TiSnSi2O8 (No. 143), P3 chemical order, 50% hetero-pairs | GGA-PBEsol (remark: doubtful: it includes the strain energy of another functional's geometry) | relative energy vs. the P3 ordering with 25% heteroatomic pairs: -10.04 meV atom⁻¹